r2SCAN+U predicts that Zn3Fe2O7 (Cmc21) has a net magnetic moment μ of 0.00 Bohr magnetons per atom.
r2SCAN+rVV10 gives In4Se (I4/m) a ħω_p (intraband, unscreened) of 6.30 eV, a minimum unscreened ħω_p over polarizations of 5.88 eV, a lowest plasmon excitation energy of 12.17 eV, a −Re(ε)/Im(ε) at a wavelength of 633 nm of 0.37, an αs (opaque sample) of 28 % and a daylight transmittance of a 10 nm film of 13 %.
r2SCAN+rVV10 gives Mg5EuSb4 (P-3m1) an average volume per atom of 27.5 Å3/atom.
DFT (r2SCAN) predicts that Sb2P3O12 (R-3) has a G-modulus of 40.4 GPa, a Young's modulus E of 97.8 GPa, a Poisson ratio of 0.21, a theoretical density of 3.81 g/cm3, a bulk modulus of 55.9 GPa and a universal elastic anisotropy index of 0.96.
r2SCAN+rVV10 gives BiAlBa2As (P2_1/m) a nearest-neighbour bond length d(Al–As) of 2.36 Å, a nearest-neighbour bond length d(Al–Bi) of 2.79 Å and a nearest-neighbour bond length d(Ba–As) of 3.13 Å.
DFT (r2SCAN) predicts that CoPt6Cu (Fm-3m) has an absorptive part of the interband relative permittivity at 3 eV of 12 and an absorptive part of the interband relative permittivity at 5 eV of 4.9.
hybrid DFT (HSE06) gives LiCo(SO4)(OH) (P21/c) a calculated minimum direct band gap of 4.80 eV.
r2SCAN shifted to the HSE06 gap gives scandium dioxide (ScO2) (C2/m) a nb(589 nm) of 1.98, a n(589 nm) at 28° from c of 2.00 and a refractive index for 589 nm light polarised at an angle of 22° to the a-axis of 2.17.
DFT (r2SCAN) gives Ga3RuSc (Pm-3m) a formation energy of -0.61 eV per atom.
DFT (r2SCAN) predicts that ordered Ba0.5Ca0.5Mg (P4/mmm) has an average Bader charge of Ba of 0.89 e, an average Bader charge of Ca of 1.19 e and an average Bader charge of Mg of -1.04 e.
DFT (r2SCAN) gives Zn3FeSc2 (R-3m) a spectral reflectance R(λ) at 450 nm of 46 %, a spectral reflectance R(λ) at 550 nm of 53 %, a spectral reflectance R(λ) at 633 nm of 57 % and a spectral reflectance R(λ) at 650 nm of 58 %.
r2SCAN+rVV10 predicts that SrSb (P6_3/mmc) has an average volume per atom of 36.8 Å3/atom.
r2SCAN+rVV10 gives C7H4FeN2O6 (Pna21) an EFG tensor eigenvalue Vzz for Fe of 13.6 ×10²¹ V/m² and an asymmetry parameter η of the Fe EFG tensor of 0.49.
DFT (r2SCAN) gives Ag5BiSe5 (C2/m) a mean Bader atomic volume of silver of 21.9 Å3, a mean Bader atomic volume of bismuth of 21.5 Å3 and a mean Bader atomic volume of selenium of 25.3 Å3.
DFT (r2SCAN) predicts that PdCuGa2 (P4/mmm) has a magnitude of the Cu quadrupole coupling constant of 10.9 MHz, a highest zero-field quadrupole resonance frequency of the Cu nuclei of 5.44 MHz, an EFG tensor eigenvalue Vzz for Ga of -0.89 ×10²¹ V/m², an asymmetry parameter η of the Ga EFG tensor of 0.00, a magnitude of the Ga quadrupole coupling constant of 3.68 MHz and a highest zero-field quadrupole resonance frequency of the Ga nuclei of 1.84 MHz.
r2SCAN+rVV10 gives potassium hexabromopalladate(IV) (K2PdBr6) (Fm-3m) an electron DOS effective mass of 0.83 mₑ, an electron effective density of states (Nc) at 300 K of 1.9e+19 per cm³, an energy separation to the next conduction band of 1.14 eV, a mh* of 1.3 mₑ, a mh* (DOS) of 5.4 mₑ and a 300 K effective density of valence-band states NV of 3.1e+20 per cm³.
DFT (r2SCAN) gives AlAu4Mg5 (P4/mmm) a plasma energy ħω_p of 7.65 eV, an rms Fermi velocity ⟨v_F²⟩^(1/2) of 11.6 ×10⁵ m/s, a ρλ of 10.2 ×10⁻¹⁶ Ω m², a lowest Drude plasma frequency of 7.32 eV, a highest plasma frequency ωp in any direction of 7.82 eV and a resistivity–mean free path product along the best axis of 9.91 ×10⁻¹⁶ Ω m².
r2SCAN shifted to the HSE06 gap predicts that sodium hexafluorophosphate (NaPF6) (Fm-3m) has a lowest photon energy with direct absorption coefficient α_dir ≥ 10 μm⁻¹ of 11.17 eV, an optical absorption coefficient for vertical transitions at a wavelength of 589 nm of 0.00 per μm and an ideal solar cell efficiency for a 0.5 μm thick absorber with direct absorption only of 0.0 %.
DFT (r2SCAN) predicts that L12 Co3W has an occupation n_5d per W atom of 5.0, a barycentre of the filled part of the W 5d band referenced to the Fermi energy of -4.09 eV, an occupation n_3d per Co atom of 7.9 and a barycentre of the filled part of the Co 3d band referenced to the Fermi energy of -2.40 eV.
hybrid DFT (HSE06) predicts that MoSmO4 (C2/c) (remark: 4f moments left out) has a largest sphere-integrated Mo moment magnitude of 0.47 μB.
DFT (r2SCAN) gives brannerite-type zinc metavanadate an EFG tensor eigenvalue Vzz for Zn of -8.19 ×10²¹ V/m², an asymmetry parameter η of the Zn EFG tensor of 0.49, a magnitude of the Zn quadrupole coupling constant of 24.2 MHz, a highest zero-field quadrupole resonance frequency of the Zn nuclei of 6.94 MHz, an EFG tensor eigenvalue Vzz for V of 5.20 ×10²¹ V/m² and an asymmetry parameter η of the V EFG tensor of 0.43.
DFT (r2SCAN) predicts that SrY2S3 (Immm) has a CIELAB lightness of 73, a CIELAB red-green coordinate a* of 12, a b* value of 74 and a C* value in CIELAB color space of 75.
DFT (r2SCAN) gives Zn4MnMg (F-43m) a maximum integrated spin magnetization within an atomic sphere of 4.12 μB.
DFT (r2SCAN) gives CdPdPr (P-62m) a plasma energy ħω_p of 3.35 eV, an rms Fermi velocity ⟨v_F²⟩^(1/2) of 3.85 ×10⁵ m/s, a ρλ of 18.3 ×10⁻¹⁶ Ω m², a lowest Drude plasma frequency of 2.86 eV, a highest plasma frequency ωp in any direction of 4.17 eV and a resistivity–mean free path product along the best axis of 12.1 ×10⁻¹⁶ Ω m².